According to r²SCAN with HSE06's shift, amorphous As46Te49Se5 (remark: a learned potential made the glass; this method failed a lab check: Tauc gap, between like materials) has a calculated Tauc gap of 0.620 eV.

According to r2SCAN, a-Si0.66Al0.24Ca0.1O0.985N0.53 (remark: a learned potential made the glass) has a static dielectric constant of 7.23.

At the r²SCAN with HSE06's shift level, amorphous 78HfO2-22Lu2O3 (mol%) (remark: a learned potential made the glass) shows a calculated Tauc gap of 5.40 eV and an index of refraction at 633 nm of 2.055.

At the r²SCAN+rVV10 level, a-As13Se56S31 (remark: a learned potential made the glass) shows a mass density (ρ) of 3.623 g/cm3, a Young modulus of 11.1 GPa, an average number of nearest neighbors per atom of 2.13, a mean nearest-neighbour bond distance of 2.298 angstrom and an E_form of 0.0560 eV/atom.

According to r2SCAN, amorphous 63GeO2-37TiO2 (mol%) (remark: a learned potential made the glass) has a static dielectric constant of 8.76.

According to r2SCAN, amorphous Co59B22Fe10C9 (remark: a learned potential made the glass) has a mass density (ρ) of 7.913 g/cm3, an average number of nearest neighbors per atom of 11.5, a mean nearest-neighbour bond distance of 2.346 angstrom and an E_form of 0.0848 eV/atom.

At the r2SCAN level, amorphous 70.1SiO2-16.2Y2O3-8.4B2O3-5.2Al2O3 (mol%) (remark: a learned potential made the glass) shows a static dielectric constant of 7.38.

According to r²SCAN with HSE06's shift, amorphous 69.3SiO2-22.2Al2O3-8.5P2O5 (mol%) (remark: a learned potential made the glass) has a calculated Tauc gap of 6.73 eV and an index of refraction at 633 nm of 1.522.

At the r2SCAN level, amorphous 33.3Ta2O5-40TiO2-26.7PbO (mol%) (remark: a learned potential made the glass) shows a static dielectric constant of 25.7.

At the r²SCAN+rVV10 level, a-Si0.8Ca0.15Al0.05O0.376N0.966 (remark: a learned potential made the glass) shows a mass density (ρ) of 2.953 g/cm3, a Young modulus of 173 GPa, an average cation coordination number of 4.40, a mean nearest-neighbour bond distance of 1.908 angstrom and an E_form of -1.67 eV/atom.

According to r²SCAN+rVV10, amorphous 68.9ZnO-21.9WO3-9.3Ga2O3 (mol%) (remark: a learned potential made the glass) has a mass density (ρ) of 5.848 g/cm3, a Young modulus of 75.0 GPa, an average cation coordination number of 4.51, a mean nearest-neighbour bond distance of 1.935 angstrom and an E_form of -1.86 eV/atom.

At the r2SCAN level, Co72B22Mo6 metallic glass (remark: a learned potential made the glass) shows a mass density (ρ) of 8.449 g/cm3, an average number of nearest neighbors per atom of 12.1, a mean nearest-neighbour bond distance of 2.414 angstrom and an E_form of 0.0445 eV/atom.

At the r2SCAN level, amorphous 52SnO2-28GeO2-20WO3 (mol%) (remark: a learned potential made the glass) shows a static dielectric constant of 12.1.

At the r²SCAN+rVV10 level, a-SiO1.286N0.476 (remark: a learned potential made the glass) shows a mass density (ρ) of 2.531 g/cm3, a Young modulus of 114 GPa, an average cation coordination number of 3.99, a mean nearest-neighbour bond distance of 1.662 angstrom and an E_form of -2.36 eV/atom.

At the r2SCAN level, a-Si0.57B0.31Al0.12O1.411N0.249 (remark: a learned potential made the glass) shows a static dielectric constant of 4.61.

At the r²SCAN with HSE06's shift level, amorphous Si50La40Ge10 oxide (remark: a learned potential made the glass) shows an index of refraction at 633 nm of 1.757.